Simulation summary

formula; symmetry; case; method; remark; ¹⁴N isotropic hyperfine coupling constant [MHz]; nitrogen-14 anisotropic hyperfine parameter (A∥ − a)/2 [MHz]
β-Si3N4; P63/m; Si on N's site next to interstitial H, charge +1, spin 1/2, on the N site with 3 Si at a mean 1.74 Å, about Cs symmetry, nucleus: N with 3 Si at 1.75 to 1.77 Å, 2.57 Å from the atom with the most spin, mean of 2 alike; r2SCAN on HSE06 geometries; "this charge is never the stable one; in a test radical the isotropic part was over 25% off the all-electron value"; 29.9; 6.64